Simulation summary

Compound & Case & Functional & Remark & Log10 of the uptake rate on Mo(110) over that on ZrO2 (250 °C) \\
\hline
bare Mo(110) versus hydroxylated monoclinic ZrO2(-111), with 4.5 bridging OH per nm² & initial uptake of MoCl5 after the inhibitor acetylacetone (enol) (100 Pa; a layer with a one-molecule gap in each cell wherever it stays), precursor at 10 Pa & transition-state theory on r2SCAN+rVV10 (no better than guessing on published processes) & this method missed its lab check on sticking probabilities; first steps on ideal surfaces, not a film's selectivity; this approach missed its lab check on selectivity; uptake on Mo(110) may be too high; uptake on ZrO2 may be too high & 0.3 \\